* post-perovskite MgGeO3, Nb_Ge center, sublattice concentration 1/6: DD-RSH-CAM theoretical gap between filled and empty levels 3.346 eV, net spin moment of the cell 1 μB, largest spin moment on one atom 0.542 μB